r²SCAN gives an In atom (bonded to 5 O; 3.43 Å from the defect) at interstitial H (charge +1; as a hydroxyl; nearest metals Zn at 2.5 Å, Ga at 2.5 Å, In at 2.6 Å, In at 3.4 Å and In at 3.4 Å) in amorphous InGaZnO4 (remark: not checked against measurements; a learned potential made the glass; without the cell's charged background, about 0.2 eV higher per unit of positive charge; with the core hole its sign may differ) an initial-state In 1s binding-energy shift (relative to its element's mean in the defect-free film) of -0.18 eV and an initial-state In 1s binding-energy shift (relative to the same atom without the defect) of 0.09 eV.